Within DFT (r2SCAN), the (001) facet of Pd6PtIn [C2/m, no. 12] is found to have a surface energy of 1.74 J/m².

The (20-1) facet of La3PtSn3 [C2/m, no. 12] was studied in DFT (r2SCAN), where its work function equals 2.51 eV.

La11Au12GaBi16 [P2] was studied in HSEsol, where its computed band gap equals 0.00 eV.

Mg2IrGa3 [Cmcm] was studied in DFT (r2SCAN), where its formation energy equals -0.37 eV per atom.

stannite Ag2ZnSiSe4 [I-42m] was studied in r²SCAN+rVV10, where its formation energy equals -0.41 eV per atom.

aluminum arsenate (AlAsO4) [P3121, no. 152] (start: r²SCAN) was studied in G0W0@r²SCAN, where its least direct gap by G0W0 from r2SCAN equals 8.08 eV and its excess of the least direct gap over the band gap by G0W0 from r2SCAN equals 0.07 eV.

Within HSE06+D3, Ag2In2Se3S [C2] is found to have a computed band gap of 1.16 eV.

Ba3LaIr2O9 [P63/mmc, no. 194] was studied in DFT (r2SCAN), where its computed band gap equals 0.00 eV.